We ran r2SCAN meta-GGA on the (10-11) surface of Ru3Ir (space group P63/mmc) and found that its γ_surf is 3.26 J/m2. When Y2AlThN4H (space group I4/mcm) is calculated with r2SCAN meta-GGA, the atomic volume is 12.5 Å³/atom. We ran r²SCAN+D4 on Y4As2S3 (space group P2/m) and found that its calculated E_gap is 0.46 eV. We ran r2SCAN meta-GGA on the (11-22) surface of MgZrRh2 (space group P63/mmc) and found that its γ_surf is 1.67 J/m2. We ran r2SCAN meta-GGA on AgBTe2 (space group I-42d) and found that its atomic volume is 24.3 Å³/atom. We ran r²SCAN+rVV10 on B2TeF6 (space group P3121) and found that its magnetization M is 0.00 μB per atom. When Ca3MgO (space group Pm-3m) is calculated with r2SCAN meta-GGA, the atomic volume is 24.4 Å³/atom. When barium hafnium titanium oxide (Ba2HfTiO6) (space group Fm-3m, #225) is calculated with r2SCAN meta-GGA, the calculated E_gap is 2.90 eV. In experiments on BaHf0.5Ti0.5O3 (alloy, amorphous), the optical gap is 4.6 eV (film, spectroscopic ellipsometry). We ran r2SCAN meta-GGA on the Sc-Mg compound ScMg5 (space group P3m1, #156) and found that its mass per unit volume is 2.00 g/cm^3, its E_compound − E_competing phases is 28 meV per atom, its E_coh per atom is 2.09 eV atom⁻¹ and its DOS(EF) is 0.57 per eV per atom. When CuH2O8S2 (space group P-1, #2) is calculated with r²SCAN+U+rVV10 (remark: the magnetic order is undecided), the largest local moment is 0.78 μB, the magnetization is 0.00 T and the energy of the lowest non-ferromagnetic order relative to the ferromagnetic state is 0.0 meV per magnetic atom. We ran optB86b-vdW on BrF3SnZn (space group R3m, #160) and found that its atomic volume is 24.6 Å³/atom. We ran r²SCAN+rVV10 on barium indium selenide (BaIn2Se2) (space group R-3m, #166) and found that its atomic volume is 31.1 Å³/atom. We ran HSE06 hybrid DFT on Bi16Ge2O49Si10 (space group P1, #1) and found that its calculated band-gap energy (incl. SOC) is 2.53 eV, its mass per unit volume is 6.76 g/cm^3 and its E_compound − E_competing phases is 39 meV per atom. When ordered Ba1.5Sr0.5C3 (space group P2_1, #4) is calculated with r²SCAN+rVV10, the atomic volume is 22.2 Å³/atom. When the (001) face of lanthanum niobium oxide (LaNbO4) (space group I4_1/a, #88) (against: InP) is calculated with r2SCAN meta-GGA, the ionization potential (semilocal DFT) is 7.34 eV and the electron affinity at the semilocal level is 2.67 eV. When sodium zinc indium telluride (NaZn3InTe5) (space group P2_13, #198) is calculated with r²SCAN+rVV10, the magnetization M is 0.00 μB per atom.